Computed values

[PBEsol] Ca3Mg2Al7 (space group C2/m), (1 0 0) facet, t_film = 4.6 Å: work function Φ = 3.48 eV
[revTPSS] AgF2H (space group R-3m), (11-20) surface, 7.4 Å film (remark: doubtful: it includes the strain energy of another functional's geometry): E_surf = 0.14 J m⁻²
[r2SCAN] Zr4CuP (space group P4/mcc), neutral P-on-Cu antisite, 24-atom cell, from the pure elements: formation energy = -3.45 eV
[PBEsol] Cu2CdSiO4 (space group Pmn21): heat of formation = -1.35 eV/atom